Simulation summary

compound, space group, system, functional, computed bandgap [eV], measured
CaMgBe4As4, P-3m1, -, r²SCAN+rVV10, 0.87, -
PbTiGeO6, "P312, #149", -, HSE, 2.56, -
Li3Mg2Ga3O8, R-3m, -, HSE, 5.96, -
α-gallium monotelluride, -, -, HSE, 1.68, "band gap = 1.8 eV (layered, 0 K)"
Ag2TaSbO6, "R-3, #148", -, r²SCAN+rVV10, 2.43, -
Pt2B2Xe, I4/mmm, no spin, r²SCAN+rVV10, 0.00, -
neptunium diarsenide (NpAs2), "P4/nmm, #129", -, r²SCAN, 0.00, -
CsLuS2, R-3m, -, HSE, 2.96, -